{"compound": "Ga₂O₃ in the amorphous state", "system": "O atom (bonded to 3 Ga; 3.50 Å from the defect) at an O vacancy (charge 0; the missing O was bonded to 3 Ga; nearest metals Ga at 1.6 Å, Ga at 1.6 Å, Ga at 1.9 Å, Ga at 3.4 Å and Ga at 3.5 Å)", "method": "LAK on r²SCAN geometries", "remark": "such values missed their lab check; a learned potential made the glass", "quadrupole coupling C_Q of ¹⁷O [MHz]": 5.10}
{"compound": "the gas-phase dissociation WO2I → WOI + O", "method": "ωB97M-V//ωB97X-D3(BJ)", "remark": "not checked against measurements", "bond dissociation energy at 0 K [eV]": 6.97}
{"compound": "dehydrated a-SiO₂ surface carrying free OH groups (1.4 per nm²) alongside strained, exposed Si atoms", "system": "C atom (bonded to 2 O and C) of intact adsorbed tBuCOOH, coverage 0.69 per nm²", "method": "PBEsol ΔSCF on r²SCAN+rVV10 geometries", "remark": "its lab check passed, but had no case like this; one small patch, and a learned potential made the glass; the surface is metastable, as it has a lower form; at best metastable, as a reacted form is lower; less sure, as electrons probably drifted into a level that the hole pulls down", "core-level C 1s binding energy (from the vacuum level of the adsorbate-free surface, calibrated to one measured line) [eV]": 295.45}
{"compound": "non-crystalline HfO₂ with 6.7 surface OH groups per square nanometer", "system": "reaction MoCl5 → MoCl4* + Cl* at a full inhibitor layer of (dimethylamino)trimethylsilane (bound by SiMe3(NMe2) + H* → SiC3H9* + C2H7N; 2.5 per nm²), 1.19 nm² cell, gas at 10 Pa", "method": "transition-state theory on HSE06-D3(BJ)//r²SCAN+rVV10", "remark": "not checked against measurements; one patch of a glass that a learned potential made; with estimated vibrations", "log10 of the rate constant of the reaction from the adsorbed state in s⁻¹ (400 °C)": 3.2}
{"compound": "Cu", "space_group": "Fm-3m, #225", "system": "free-standing (111) slab, 1.86 nm thick,, 9 atomic layers, with 9 O atoms/nm² adsorbed in an ordered layer on the top face", "method": "r2SCAN meta-GGA", "remark": "magnetic here, unlike the bulk, perhaps spuriously", "height of O above the film's highest atom [Å]": 1.01, "shortest distance from adsorbed O to Cu [Å]": 1.85}
{"compound": "bare TiN(100)", "system": "reaction [C4H9S]* + Ru(dmbd)(CO)3 → [C4H9S]Ru(dmbd)(CO)2* + CO (Ru(dmbd)(CO)3 = tricarbonyl(2,3-dimethylbutadiene)ruthenium) at a full inhibitor layer of butanethiol (bound by BuSH → C4H9S* + ½ H2; 5.6 per nm²), 1.78 nm² cell, gas at 10 Pa", "method": "transition-state theory on rev-vdW-DF2//r²SCAN+rVV10", "remark": "not checked against measurements; from a constrained structure, not a true saddle; its electronic state is in doubt; the final products' energy is unknown; the reference layer relaxed to a lower form; with estimated vibrations", "log10 of the net rate per site in s⁻¹, ignoring competing reactions (150 °C)": -64.7, "log10 of the net rate per site in s⁻¹, ignoring competing reactions (250 °C)": -53.0, "log10 of the net rate per site in s⁻¹, ignoring competing reactions (350 °C)": -45.0}
{"compound": "2H-MoSe₂", "system": "point defect B_Mo", "method": "DD-RSH-CAM", "remark": "a lower state may be missing; this method missed its lab check", "transition level above valence band (0/-1) [eV]": 0.52, "transition level below conduction band (0/-1) [eV]": 0.87}
{"compound": "aqueous-phase reaction of F⁻ with the gallium silicate model cluster Si(OH)₃–OGa(OH)₂(H₂O) that breaks the Si–O bond", "system": "3 further explicit waters, etchant at 1 mol/L, associative path", "method": "ωB97M-V/C-PCM//B3LYP-D4", "remark": "this method missed its lab check; a lower path may exist; the metal has fewer neighbors than in many solids, so may react far more easily than its film; the metal may hold too few waters; forms with a further bridge, which can be much lower, were left out", "Gibbs energy barrier at 25 °C (largest rise from the reactants or any minimum reached first) [kJ/mol]": 66.1, "log10 of the Eyring rate per bond in s⁻¹ (25 °C, 1 mol/L of etchant)": 1.2}
{"compound": "Si dangling bond back-bonded to three Si atoms near the HfSiO₄/Si(001) interface", "system": "0.5 Å into the Si from interface 2, the lower (001) face of Si against HfSiO4, total charge +1, reaction: Si-H + H in a bond of the channel → bare Si + H2", "method": "HISS + transition-state theory with a kT/h prefactor", "remark": "one path at one site in one model; the H2 is bound to the site; the same calculation in HSE06 missed its lab check", "log10 of the zero-point-corrected forward rate per second (at 125 °C)": 2.7, "log10 of the zero-point-corrected forward rate per second (at 400 °C)": 7.1, "log10 of the zero-point-corrected reverse rate per second (at 125 °C)": 5.6, "log10 of the zero-point-corrected reverse rate per second (at 400 °C)": 8.8}
{"compound": "amorphous InGaZnO_x (In/Ga/Zn molar ratio 3/2/1)", "system": "O atom (bonded to 2 In, 1 Ga and 1 Zn; to 1 In, 1 Ga and 1 Zn without the defect; 2.70 Å from the defect) at interstitial H (charge -1; as H on metal; nearest metals In at 1.7 Å, In at 2.0 Å, Ga at 2.6 Å, Ga at 2.7 Å and Ga at 3.5 Å)", "method": "LAK on r²SCAN geometries", "remark": "such values missed their lab check; a learned potential made the glass; usually not the lowest form at this charge", "quadrupole coupling C_Q of ¹⁷O [MHz]": -3.77}
{"compound": "diamond cubic Si", "space_group": "Fd-3m", "system": "interstitial Cd, charge +1, spin 1/2, about Td symmetry, nucleus: Si with 4 Si at 2.35 to 2.36 Å, 4.55 Å from the atom with the most spin, mean of 12 alike", "method": "HSE06 hybrid DFT", "remark": "this charge is never the stable one; probably depends on the cell's size; the isotropic part lacks core polarization", "isotropic ²⁹Si hyperfine coupling a [MHz]": -2.06, "axial ²⁹Si hyperfine coupling b (A∥ = a + 2b) [MHz]": -0.83}
{"compound": "CCHCH₂CCCH₂CH₂CO* dissociation to CCHCHCCCH₂CH₂CO* + H* at the (211) surface of iridium", "method": "RPBE//rev-vdW-DF2", "remark": "not checked against measurements", "reaction energy (each species adsorbed separately) [eV]": -0.63}
{"compound": "SiF₂* dissociation to SiF* + F* at the (110) surface of molybdenum", "method": "rev-vdW-DF2", "remark": "not checked against measurements", "reaction energy (each species adsorbed separately) [eV]": -0.46}
{"compound": "Au5 cluster on Ru(0001)", "system": "lowest flat-lying form", "method": "r²SCAN+rVV10", "shortest Au-Au distance within the cluster [Å]": 2.79, "shortest distance to a surface Ru atom [Å]": 2.68, "net Bader charge on the cluster [e]": -1.04, "net Hirshfeld spin moment on the cluster [μB]": 0.0, "adhesion energy against the free cluster frozen in this shape (positive if bound) [eV]": 10.82}
{"compound": "gas-phase negative ion formation via e⁻ + TaCl₅(C₂H₄) → TaCl₄(C₂H₄) + Cl⁻", "method": "B2GP-PLYP-D3(BJ)//ωB97X-D3(BJ)", "remark": "not checked against measurements", "thermochemical threshold energy at 0 K [eV]": 0.05}
{"compound": "an isolated pair of neutral Y and Ag atoms", "system": "lowest electronic state found, head-on collision, by centre-of-mass energy", "method": "scalar-relativistic MP2", "remark": "not checked against measurements", "distance of closest approach (at 3000 eV) [Å]": 0.4811}